{"compound": "TaNi6Sn", "space_group": "P4/mmm, #123", "method": "r2SCAN", "ΔE_f [eV atom⁻¹]": -0.2}
{"compound": "InSb2S4F", "space_group": "C2/m, #12", "method": "r2SCAN+rVV10", "effective mass of electrons in the layer plane [m₀]": 0.49, "n-type DOS effective mass [m₀]": 0.60, "N_c at room temperature [cm⁻³]": 1.2e+19, "energy of the next conduction band above the lowest one [eV]": 0.29, "m_h* [m₀]": 1.5, "hole mass m_h along the layers [m₀]": 1.2}
{"compound": "La7Bi2SbN2", "space_group": "I4/mmm", "method": "r2SCAN+rVV10", "interband ε_2 averaged over 800–2500 nm": 22}
{"compound": "Sc3TaO7", "space_group": "Cmcm, #63", "method": "r2SCAN shifted to the HSE06 gap", "refractive index at 589 nm for light polarized along a": 2.19, "refractive index along the b axis at 589 nm": 2.18, "refractive index n_c at 589 nm": 2.11}